Computed values

Al2CoFe (P4/mmm) was studied in r2SCAN, where its absorption cross section per unit volume of a small sphere in water from 400 to 700 nm equals 17 μm²/μm³ and its absorption cross section per unit volume of a small sphere in water from 700 to 1350 nm equals 4.0 μm²/μm³. Within r²SCAN+rVV10, C15H5BBr2Cl4F2N2O (P-1) is found to have a size of the O NMR quadrupolar coupling CQ of 11.4 MHz and a highest O NQR frequency of 3.05 MHz. Within r²SCAN+rVV10, C14H12N2O8 (P-1) is found to have a density of states effective mass for electrons of 6.5 m₀, a conduction-band effective DOS at room temperature of 4.2e+20 per cm³, an energy separation to the next conduction band of 1.21 eV, a hole effective mass of 22 m₀, a density of states effective mass of holes of 12 m₀ and a valence band effective density of states Nv at room temperature of 1e+21 per cm³. Within r2SCAN, pyrite-type GeN2 (Pa-3) is found to have a r2SCAN band gap without spin-orbit coupling of 2.97 eV. ThCr2CsO8 (P-1) was studied in r²SCAN+U, where its 5f orbital population per Th atom (occupied states) equals 0.6, its barycentre of the filled part of the Th 5f band referenced to the valence band edge Ev equals -3.84 eV, its 2p orbital population per O atom (occupied states) equals 4.7 and its barycentre of the filled part of the O 2p band referenced to the valence band edge Ev equals -4.03 eV. Within r2SCAN, Ni2Rh2Ir5 (C2/m) is found to have an average Ni Bader charge of 0.29 e, an average Rh Bader charge of 0.01 e and an average Ir Bader charge of -0.12 e. Within r²SCAN+rVV10, C12H14CdCl2N2 (P2_1/c) is found to have a nearest-neighbour H–C distance of 1.08 Å, a nearest-neighbour N–C distance of 1.34 Å, a smallest carbon–carbon separation d_min of 1.38 Å, a nearest-neighbour N–Cd distance of 2.36 Å and a nearest-neighbour H–Cl distance of 2.55 Å. Within r2SCAN, Y3Rh9Si2Bi3 (P-62m) is found to have a 4d orbital population per Y atom (occupied states) of 2.0, an occupied Y 4d band centre relative to EF of -2.99 eV, a 4d orbital population per Rh atom (occupied states) of 8.4, an occupied Rh 4d band centre relative to EF of -2.80 eV, a 3p orbital population per Si atom (occupied states) of 2.7 and an occupied Si 3p band centre relative to EF of -4.55 eV.